amorphous SiO2 with 4.1 OH per nm², reaction O-H* + AlMe3 → O-AlMe2* + CH4 (AlMe3 = trimethylaluminium) at a full inhibitor layer of acetic acid (bound by AcOH + OH* → C2H3O2* + H2O; 3.4 per nm²), less one molecule per cell,, 1.45 nm² cell by r²SCAN+rVV10 (remark: not checked against measurements; one patch of a glass that a learned potential made; the slab has a lower form) => transition-state energy relative to the separated reactants -0.45 eV, Ea from the adsorbed state 0.68 eV, change in transition-state energy on inhibition, inhibited minus uninhibited, most favourable site on each surface 0.46 eV, E(adsorbed products) − E(separated reactants) -2.16 eV, energy of the separated products relative to the separated reactants -2.01 eV
amorphous Al2O3 with 7.2 OH per nm², reaction O-H* + GaCl3 → O-GaCl2* + HCl, 1.11 nm² cell by r²SCAN+rVV10 (remark: this method missed its lab check on barriers; one patch of a glass that a learned potential made; other bonds change too; the saddle covers only part of the step; the slab has a lower form) => transition-state energy relative to the separated reactants -0.97 eV
bare Cu(111), reaction Hf(OtBu)4 → Hf(OtBu)3* + OtBu* (Hf(OtBu)4 = tetrakis(tert-butoxo)hafnium) at a full inhibitor layer of 3-hexyne (bound by hexyne → C6H9* + ½ H2; 2.7 per nm²), 1.48 nm² cell by rev-vdW-DF2//r²SCAN+rVV10 (remark: not checked against measurements; a higher saddle may lie on the way; an unconfirmed saddle) => transition-state energy relative to the separated reactants 2.92 eV, Ea from the adsorbed state 3.82 eV, change in transition-state energy on inhibition, inhibited minus uninhibited, most favourable site on each surface 3.27 eV
clean Ru(0001) surface, reaction Ru(EtCp)2 → C14H17Ru* + H* (by C-H scission; Ru(EtCp)2 = bis(ethylcyclopentadienyl)ruthenium) at a full inhibitor layer of isopropanol (bound by iPrOH → C3H7O* + ½ H2; 3.8 per nm²), 1.57 nm² supercell by r²SCAN+rVV10 (remark: not checked against measurements; an unconfirmed saddle; the inhibitors move aside, over an unknown barrier) => transition-state energy relative to the separated reactants 0.28 eV, Ea from the adsorbed state 0.92 eV, change in transition-state energy on inhibition, inhibited minus uninhibited, most favourable site on each surface 2.58 eV